Simulation summary

Within DFT (PBEsol), the (100) surface of ordered Nb₀.₅Ta₀.₅ (Cmmm) (t_film = 4.9 Å) is found to have a work function of 3.74 eV.
Within DFT (PBE), the (100) surface of TaNbCTe (Imm2) (t_film = 8.0 Å) is found to have a work function of 4.34 eV.